Calculated properties

Task: estimate the r2SCAN+rVV10 result for InTe3 [Cmcm].
Answer: density of states at the Fermi level with spin-orbit coupling 0.36 per eV per atom

Task: estimate the r2SCAN+rVV10 result for NaPb$_2$GaBr$_6$ (sodium lead gallium bromide) [No. 146].
Answer: conduction-band effective mass 1.10 m₀

Q: What does GW (G0W0 from r2SCAN) give for WO3 [Im-3]?
A: The computed band gap is 1.89 eV.
Experiment gives WO3 (phase not stated) a band gap of 2.7 eV (indirect, approximate).

Task: estimate the DFT-HSE06 result for K$_3$SmGa$_3$B$_{12}$S$_{12}$I [No. 182] (remark: 4f levels left out).
Answer: computed band gap 3.45 eV
In experiments on it, the optical gap is 2.35 eV (diffuse reflectance).

Q: What does DFT-r2SCAN give for AgGaAl$_2$ intermetallic [No. 166]?
A: The σ$_{abs}$/V for a small spherical nanoparticle in water at λ = 400–700 nm is 5.7 μm²/μm³ and the σ$_{abs}$/V for a small spherical nanoparticle in water at λ = 700–1350 nm is 1.9 μm²/μm³.

Q: What does r2SCAN+rVV10 give for MgSc$_6$Te$_8$ (magnesium scandium telluride) [No. 225]?
A: The imaginary dielectric function ε$_2$ (interband only) at 3 eV is 7.5 and the imaginary dielectric function ε$_2$ (interband only) at 5 eV is 7.4.

Q: What does DFT-r2SCAN give for HfTiON2 [I4mm]?
A: The energy separation between the two highest valence bands is 1.72 eV.

Q: What does DFT-HSE06 give for Ca$_8$AuAs$_5$ (calcium gold arsenide) [No. 82]?
A: The computed band gap is 1.46 eV.